First-principles data

compound; space group; case; theory; remark; result
a shorted capacitor of polar (Pca21) ZrO2 (001) between Re(0001) electrodes; -; 8 cation planes thick, hcp Re strained to fit the film, abrupt single-domain model, polarization counted from cubic fluorite; TASK on r2SCAN+rVV10 geometries; "the same calculation in r2SCAN+rVV10 missed its lab check; the electrode is strained by up to 6.0%; includes any change in the interface's bonding"; change in the electron barrier on polarization switching (pointing away from the electrode minus toward it) -0.99 eV
reaction step Ta(CH3O)5(NH2)(ad) → Ta(CH3OH)(CH3O)4(NH)(ad) over ε-TaN(10-11) with nitrogen termination; -; -; r2SCAN+rVV10//rev-vdW-DF2; this method puts whole depositions too far uphill; reaction energy (each species adsorbed separately) 0.17 eV
polar orthorhombic (Pca21) ZrO2 with Si on 3.12% of the cation sites and Ce on 3.12% of the cation sites; -; stress-free, one quasi-random Zr30SiCeO64 cell; r2SCAN+rVV10; -; "mean static permittivity (at fixed strain) 28.4; static permittivity along the long axis a (at fixed strain) 23.1; static permittivity along b (at fixed strain) 32.3; static permittivity along the polar axis c (at fixed strain) 29.7"
fluorinated monoclinic ZrO2(-111), with 18.0 F per nm²; -; ligand transfer F* + B(CH3)3 → CH3* + BF(CH3)2, which hands CH3 to a top Zr atom (originally bonded to 5 F and 3 O), 1.33 nm² cell; transition-state theory on ωB97M-V//r2SCAN+rVV10; "r2SCAN+rVV10 missed its lab check on barriers; the starting site has a lower form; the surface is metastable, as it has a lower form"; "log10 of the rate of crossing the barrier in s⁻¹ (from the gas at 1 Torr, per free site, 150 °C) -11.8; log10 of the rate of crossing the barrier in s⁻¹ (from the gas at 1 Torr, per free site, 250 °C) -9.7; log10 of the rate of crossing the barrier in s⁻¹ (from the gas at 1 Torr, per free site, 350 °C) -8.2; log10 of the rate constant of crossing the barrier in s⁻¹ (from the adsorbed state, 150 °C) -5.2; log10 of the rate constant of crossing the barrier in s⁻¹ (from the adsorbed state, 250 °C) -2.3; log10 of the rate constant of crossing the barrier in s⁻¹ (from the adsorbed state, 350 °C) -0.3"
quartz (SiO2); P3221, no. 154; (As_{Si} + S_{O}) complex, most stable geometry for each charge state; HSE06; not checked against measurements; "change in formation energy at a hydrostatic volume change of -1.5% (charge -1, Fermi level at the valence band top) 99 meV; change in formation energy at a hydrostatic volume change of +1.5% (charge -1, Fermi level at the valence band top) -92 meV; change in formation energy at -2% biaxial strain in the (001) plane (charge -1, Fermi level at the valence band top) 288 meV; change in formation energy at +2% biaxial strain in the (001) plane (charge -1, Fermi level at the valence band top) -248 meV; change in formation energy at -1% strain under uniaxial stress along [100] in the most favourable orientation (charge -1, Fermi level at the valence band top) 25 meV; change in formation energy at +1% strain under uniaxial stress along [100] in the most favourable orientation (charge -1, Fermi level at the valence band top) -114 meV"
single Ge atom adsorbed on W(211); -; -; r2SCAN+rVV10; "not checked against measurements; the program warned about an electronic state; the slab's magnetism may be an artefact"; adsorption energy from the free atom (negative if bound) -5.899 eV
monoclinic HfO2; P21/c, no. 14; (S_{O} + W_{Hf}) complex, most stable geometry for each charge state; DD-r2SCAN; not checked against measurements; relaxation volume (charge 0) 0.3 Å³
Pt(111) slab with a p(2×2) array of O adatoms in threefold fcc positions (¼ monolayer); -; "C atom (in C8H10O2Ru; bonded to 3 C and Ru; one of 2 alike) of the adsorbed product of the step Ru(dmbd)(CO)3 → Ru(dmbd)(CO)2* + CO* (dmbd = 2,3-dimethylbutadiene), adsorbate coverage of 0.94 per nm²"; RPBE ΔSCF on r2SCAN+rVV10 geometries; "its lab check passed, but had no case like this; the program warned about the relaxation's electronic state; the product may have lower forms"; core-level C 1s binding energy (from the Fermi level, calibrated to one measured line) 284.71 eV
aqueous oxidation of the Si-Sb bond of SiH2(OH)-SbH2 (a cluster model of antimony-doped silicon) by ClO⁻; -; 3 additional explicit water molecules, 1 M etchant, stepwise oxidation, alternative to the lowest pathway found; r2SCAN-D4/SMD//B3LYP-D4; "this method missed its lab check; only the oxidant's O transfer was searched, and its Cl transfer may be much faster"; Gibbs energy barrier at 25 °C (largest rise from the reactants or any minimum reached first) 34.7 kJ/mol
GaN(10-10) surface without adsorbates; -; recoil ejection of Ga from the surface, single trajectory, Ga bonded to 3 N atoms of the slab and 0.26 Å lower than the highest atom, given 10.3 eV of kinetic energy along the outward normal, 0.99 nm² supercell, T = 0 K; r2SCAN molecular dynamics; -; "kinetic energy of the Ga along the normal (at 9.87 fs) 9.24 eV; kinetic energy of the Ga along the normal (at 21.14 fs) 7.03 eV; kinetic energy of the Ga along the normal (at 34.19 fs) 5.25 eV; kinetic energy of the Ga along the normal (at 46.35 fs) 4.50 eV; kinetic energy of the Ga along the normal (at 62.44 fs) 3.49 eV; kinetic energy of the Ga along the normal (at 79.28 fs) 2.66 eV"
BiSbTe3; P2/m, no. 10; vanadium atom occupying an antimony lattice site, ordered alloy; r2SCAN+rVV10; -; "unpaired electrons (charge 0) 2; unpaired electrons (charge -1) 3; local moment on the V atom (charge 0, in its PAW sphere) 2.25 μB; local moment on the V atom (charge -1, in its PAW sphere) 2.55 μB"
ZnO; -; (Na_{Zn} + S_{O}) complex, charge +1, C1 symmetry, atom: the defect's S, with 1 O, 2 Zn and 1 Na as neighbours; r²SCAN; -; "on-site force constant (stiffest axis, with all other atoms held) 18.4 eV/Å²; on-site force constant (middle axis, with all other atoms held) 11.2 eV/Å²; on-site force constant (softest axis, with all other atoms held) 8.61 eV/Å²"